Calculated properties

PBE+D3(BJ) gives a sheet of Ga2TeSe [P3m1] (2 layers) a valence band maximum below the vacuum level of 4.94 eV.